C<sub>12</sub>H<sub>16</sub>CdN<sub>2</sub>O<sub>8</sub> (C2/m) (at 6 GPa) was studied in DSH, where its computed band gap equals 5.8 eV. Within r²SCAN+rVV10, Hf<sub>3</sub>ZrSe<sub>3</sub>Te<sub>5</sub> (P3m1) is found to have a density of states within about 0.4 eV of the Fermi level of 0.195 states/eV per atom.